compound & space group & functional & colour parameter L* & redness (a*) & b* & chroma C* \\
\hline
LaIn2SnTe4 & P2/m & r2SCAN+rVV10 & 74 & 3 & -2 & 4 \\
Ru₂Al₃ & I4/mmm, tetragonal & r2SCAN & 70 & -1 & 3 & 3 \\
Ni₆Ga₂B & Fm3̄m, cubic & r2SCAN & 81 & 0.00 & 16 & 16 \\
In5GaSn2 & Pbam & r2SCAN & 96 & 0.00 & 0.00 & 1 \\
ZnAl₃ & R3̄m, rhombohedral & r2SCAN & 95 & -1 & -1 & 1 \\
HfZr4Zn3 & P4/mmm & r2SCAN & 79 & 1 & 2 & 2 \\
Ba₂Rh₃ & P3̄m1, trigonal & r2SCAN+rVV10 & 79 & -2 & 1 & 2 \\
La₂Ni₄PdAs₃ & P4̄m2, tetragonal & r2SCAN & 74 & 1 & 3 & 3 \\
PdTeSe₄ & C2/m, monoclinic & r2SCAN+rVV10 & 80 & -2 & -3 & 4 \\
PtAu₈ & I4/mmm, tetragonal & r2SCAN & 81 & 2 & 7 & 8 \\
Ti₆C₅F & C2/m, monoclinic & r2SCAN & 67 & 3 & -5 & 6 \\
NiCu2Ga8 & C2/m & r2SCAN & 90 & -1 & 2 & 2 \\
ZrCu₄Zn₅ & P4/mmm, tetragonal & r2SCAN & 80 & 12 & 14 & 19 \\
FeRh₂O₆ & P3̄1m, trigonal & r2SCAN+U & 60 & 1 & 4 & 4 \\
YNi₂Al & P6₃/mmc, hexagonal & r2SCAN & 79 & -3 & 4 & 5 \\
Ca2MgGa6 & P-3m1 & r2SCAN & 84 & -1 & -1 & 2 \\